First-principles data

According to PET-MAD-S 1.6 (machine-learned potential), monoclinic Sc5Ir (space group C2/m, No. 12) has a mean atomic volume of 22.0 Å3/atom. At the rev-vdW-DF2 level, cubic Ba2SrCa (space group F-43m, No. 216) shows a formation energy per atom of 0.02 eV atom⁻¹.